Calculated properties

Li3Mn2NiP3 (space group P4/nmm) / r²SCAN / maximum on-site magnetic moment: 3.78 Bohr magnetons / saturation magnetic polarisation J_s: 0.00 T / abs((N_↑ − N_↓)/(N_↑ + N_↓)) at E_F: 0.0 % / E(lowest non-FM order) − E(FM): -562.3 meV per magnetic atom
Ca2CrOsO6 (space group P2_1/c), transition: Curie / r2SCAN linear response, Monte Carlo / linear-response Curie temperature T_C: 369 K
NiCoMnO6 (space group P312) / r2SCAN+U / V/N: 10.6 Å^3/atom
Pd6Sn2B (space group Fm-3m) / r²SCAN / calculated density: 10.65 g/cc / energy above the convex hull of competing phases: 33 meV per atom / atomisation energy per atom: 4.56 eV per atom / density of states at the Fermi level: 0.44 per eV per atom
K2CrS2 (space group Ibam) / r2SCAN+rVV10 / theoretical lowest direct bandgap: 0.88 eV
Y3Al3Cr2O12 (space group Ia-3d) / r2SCAN+U / formation energy from the elements: -3.41 eV per atom
GaGeBr5 (space group P-1) / r2SCAN+D4 / calculated density: 3.98 g/cc / energy above the convex hull of competing phases: -4 meV per atom
Mg2FeAl3S8 (space group R3m) / r²SCAN / theoretical bandgap energy: 0.94 eV
LuAl3(BO3)4 (space group R32) / r²SCAN / V/N: 8.9 Å^3/atom
LiPt2Zn (space group I4/mmm) / r2SCAN+rVV10 / magnetic moment per atom: 0.00 μ_B/atom
cubic SiP2 / r²SCAN / bulk modulus: 120 GPa [experimental value: SiP2 (phase not stated): bulk modulus = 128.4 GPa (298 K)]
CsOsF6 (space group F-43m) / r²SCAN / V/N: 23.9 Å^3/atom
Na3W2Br9 (space group Cm) / r2SCAN+rVV10 / calculated density: 4.95 g/cc / energy above the convex hull of competing phases: 63 meV per atom / atomisation energy per atom: 3.42 eV per atom
Ti2PdCu (space group Pmmn) / PBE / formation energy from the elements: -0.31 eV per atom
NbSiP (space group P4/nmm) / r²SCAN / V/N: 15.2 Å^3/atom
KBiP2O7 (space group P1) / r²SCAN / calculated density: 4.11 g/cc / energy above the convex hull of competing phases: 27 meV per atom / atomisation energy per atom: 4.93 eV per atom
SiAs2O4 (space group P4_2/m) / HSE06 / theoretical bandgap energy: 2.54 eV
Sc4(SO3)(SO4)5 (space group P1) / G₀W₀@r2SCAN / theoretical E_g,dir − E_g (G0W0, no excitonic effects): 0.00 eV
Co2Ni2PtBe (space group P4/mmm) / r²SCAN (remark: the magnetic order is undecided) / maximum on-site magnetic moment: 2.11 Bohr magnetons / saturation magnetic polarisation J_s: 0.00 T / abs((N_↑ − N_↓)/(N_↑ + N_↓)) at E_F: 0.0 % / E(lowest non-FM order) − E(FM): -4 meV per magnetic atom
S2Br2 (space group Aea2) / HSE06 / theoretical lowest direct bandgap: 3.49 eV
AlICl6 (space group C2/m) / r2SCAN+D4 / calculated density: 2.45 g/cc / energy above the convex hull of competing phases: 25 meV per atom [experimental value: AlICl6 (monoclinic): density = 2.64 g/cm³ (single crystal, X-ray density, single-crystal X-ray diffraction)]
Nb3Ni8Al5 (space group Pm-3m) / PBE / theoretical bandgap energy: 0.00 eV
Ni12Fe7O24 (space group C2/m) / r2SCAN+U (remark: the magnetic order is undecided) / magnetic moment per atom: 0.31 μ_B/atom
ottemannite (Sn2S3) (space group Pnma) / PBE / calculated density: 4.33 g/cc / energy above the convex hull of competing phases: 4 meV per atom / atomisation energy per atom: 3.51 eV per atom [experimental value: density = 4.806 g/cm³ (ottemannite, calculated from X-ray cell)]
LiPbGaF6 (space group P-31c) / PBE0 / theoretical lowest direct bandgap: 7.44 eV / theoretical band gap with SOC: 6.68 eV / calculated density: 5.33 g/cc / energy above the convex hull of competing phases: -13 meV per atom
Rb3AuSn2O3 (space group P-3m1) / HSE06 / theoretical bandgap energy: 1.63 eV
Pa2Cu (space group R-3m) / optB86b-vdW / magnetic moment per atom: 0.00 μ_B/atom
Ni5Pd6S2 (space group I-4m2) / r²SCAN / formation energy from the elements: -0.11 eV per atom
NaCl-type HgPo / r2SCAN+rVV10 / calculated density: 11.41 g/cc / energy above the convex hull of competing phases: 56 meV per atom / atomisation energy per atom: 1.58 eV per atom / density of states at the Fermi level: 0.60 per eV per atom [experimental value: density = 11.1 g/cm³ (halite type)]
ReCo3P2 (space group Pmn2_1) / r²SCAN / formation energy from the elements: -0.34 eV per atom
AcAlCl6 (space group C2) / DD-r2SCANH with spin-orbit coupling / theoretical bandgap energy: 8.44 eV
Mn3C (space group Pnma) / r²SCAN (remark: the magnetic order is undecided) / maximum on-site magnetic moment: 2.86 Bohr magnetons / saturation magnetic polarisation J_s: 0.73 T / abs((N_↑ − N_↓)/(N_↑ + N_↓)) at E_F: 18 %